DFT results

| crystal | space group | system | method | remark | result | measured |
|---|---|---|---|---|---|---|
| orthorhombic Ni$_2$GeSi | Pmc2$_1$, orthorhombic | +3% biaxial strain in the (001) plane | PET-MAD-S 1.6 (machine-learned potential) | - | volume 13 Å³ per atom | - |
| tetragonal GaIn$_3$Te$_4$ | I422, tetragonal | +3% biaxial strain in the (001) plane | DFT (r2SCAN) | - | volume 34 Å³ per atom | - |
| MgZnSc4O8 | F-43m | - | DFT (r2SCAN) | - | mean electron effective mass 0.61 electron masses | - |
| orthorhombic SnGe$_3$O$_8$ | Cmmm, orthorhombic | - | HSE06@PBE | - | theoretical smallest direct gap 2.978 eV | - |
| B1 NaBr | - | at 3 GPa | DFT (r2SCAN) | - | lattice constant a 5.729 Å; density 3.635 g/cm³; mean distance to the nearest neighbour 2.864 Å; shortest distance from Na to its first shell of neighbours 2.864 Å; longest distance from Na to its first shell of neighbours 2.864 Å; change in volume -9.929 % | NaBr (Fm-3m) at ambient pressure: density = 3.205 g/cm³; NaBr (rock-salt (B1), Fm-3m) at ambient pressure: a = 5.96 Å (298 K) |
| rhombohedral Hf$_2$CN | R-3m, rhombohedral | - | DFT (LDA) | - | density of states within about 0.2 eV of the Fermi level 0.223 states/eV per atom; mean Fermi velocity 9.149 10⁵ m/s | - |
| orthorhombic Si$_3$C$_2$Ge | Cmc2$_1$, orthorhombic | - | PW91 | - | theoretical band gap 0.0 eV | - |
| orthorhombic ZnPbSSe | Pmm2, orthorhombic | - | PET-OMat-S (machine-learned potential) | - | volume 27 Å³ per atom | - |
| Ga5P2As3 | R3m | -1.5% biaxial strain in the (0001) plane | GFN1-xTB (tight binding) | - | volume 23 Å³ per atom | - |
| hexagonal NaCd$_2$ | P6$_3$/mmc, hexagonal | at 6 GPa | DFT-PBEsol | - | theoretical band gap 0.0 eV | - |
| tetragonal Co$_2$CeGeSi | I4mm, tetragonal | - | DFT-PBE | - | density of states within about 0.2 eV of the Fermi level 1.230 states/eV per atom; spin polarisation near the Fermi level 7.38 %; largest spin moment on one atom 0.452 μB | - |
| tetragonal TiSrO$_3$ | - | +2% uniaxial strain along [001], other dimensions held | DFT-PBEsol | - | lowest optical phonon at the zone centre (negative if imaginary) -184.0 cm⁻¹ | - |
| monoclinic NaBO$_2$ | P2$_1$/c, monoclinic | - | DFT (r2SCAN) | doubtful: two programs disagree under PBEsol | lattice constant c 7.766 Å | - |
| Tm2NiIn8 | P4/mmm, tetragonal | - | DFT-PBE | - | volume 23 Å³ per atom | - |
| rock-salt LaAs | - | +1.5% uniaxial strain along [110], other dimensions held | DFT-PBEsol | without LO-TO splitting | highest zone-center phonon frequency 133 cm⁻¹ | - |
| orthorhombic VTaP$_2$ | Imm2, orthorhombic | - | MACE-MPA-0 (machine-learned potential) | - | lowest optical phonon at the zone centre (negative if imaginary) 160.2 cm⁻¹ | - |